Computed values

[r²SCAN] ZnKP (#194): c-axis κ_lat at room temperature = 2.761 W/m-K
[r²SCAN] Al4GaInSb6 (#156) (remark: doubtful): c-axis κ_lat at room temperature = 10.83 W/m-K
[GGA-PBEsol] ordered Ge0.2Si0.8C (#156) (remark: doubtful): c-axis κ_lat at room temperature = 112.8 W/m-K
[GGA-PBEsol] PbHfO3 (R-3) (remark: doubtful: two programs disagree under PBEsol): c-axis κ_lat at room temperature = 0.937 W/m-K
[GGA-PBEsol] TiSiC2 (#115) (remark: doubtful: two programs disagree under PBEsol): c-axis κ_lat at room temperature = 48.78 W/m-K
[rev-vdW-DF2] α-PtO2 (#186), -1% biaxial strain in the (0001) plane (remark: doubtful): c-axis κ_lat at room temperature = 3.060 W/m-K
[r²SCAN] MgCN2 (#166), -3% uniaxial strain along [11-20] (remark: doubtful): c-axis κ_lat at room temperature = 32.62 W/m-K
[rev-vdW-DF2] BSe (#164) (remark: doubtful: two programs disagree under rev-vdW-DF2): c-axis κ_lat at room temperature = 2.558 W/m-K
[r²SCAN] Ti3HfGe2C6 (#156) (remark: doubtful): c-axis κ_lat at room temperature = 9.908 W/m-K
[rVV10] CdI2-type HfSe2, -1.2% biaxial strain in the (0001) plane (remark: doubtful): c-axis κ_lat at room temperature = 1.795 W/m-K
[GGA-PBEsol] Zn2Cd3S4Te (#160) (remark: doubtful): c-axis κ_lat at room temperature = 4.916 W/m-K
[GGA-PBEsol] GaInAg2O4 (#187) (remark: doubtful): c-axis κ_lat at room temperature = 14.93 W/m-K
[r²SCAN] Zn5S2SeTe2 (#160) (remark: doubtful): c-axis κ_lat at room temperature = 5.516 W/m-K
[r²SCAN] Al2In5As5P2 (#160) (remark: doubtful): c-axis κ_lat at room temperature = 12.21 W/m-K
[GGA-PBEsol] Al3B2P5 (#160) (remark: doubtful: the k-mesh, or the interpolation on it, may be too coarse): c-axis κ_lat at room temperature = 22.48 W/m-K
[GGA-PBEsol] ScZn3GaO6 (R3m) (remark: doubtful): c-axis κ_lat at room temperature = 8.445 W/m-K